First-principles data

At the r2SCAN+U level, Lu3Cr2F15 (R-3m, No. 166) shows an average volume per atom of 17.0 Å^3/atom.
At the r²SCAN level, K5AlO4 (P-4m2, No. 115) (nonmagnetic calculation) shows an average volume per atom of 19.2 Å^3/atom.